Calculated properties

Within r²SCAN+rVV10, the etch step (*O)2Si(CH3)2 + HF(g) + HF(g) → (*O)2SiF(CH3) + CH4(g) + HF(g) (HF replacing CH3, with a second HF as the proton's relay) on a-SiO2 (4.1 Si-CH3/nm²) (at the Si atom initially bonded to two O (1.64, 1.65 Å) and two C (1.84, 1.85 Å), 1.85 Å bond cleaved, 1.45 nm² surface cell) (remark: not checked against measurements; one patch of a glass that a learned potential made; one site of one small amorphous model) is found to have a coadsorption energy E_coads of both reactant molecules (negative = bound) of -0.95 eV and an energy of reaction for the most favourable site examined, with reactants and products at infinite separation of -2.34 eV.